DFT results

Task: estimate the DFT-PBEsol result for InAl2P2As (space group Imm2, orthorhombic).
Answer: electron band mass 0.33 m_e

Task: estimate the GLLB-SC result for tetragonal perovskite BaTiO3.
Answer: electron band mass 0.76 m_e
In the lab, BaTiO3 (P4mm) shows an electron mass of 6.5 m_e (n-type).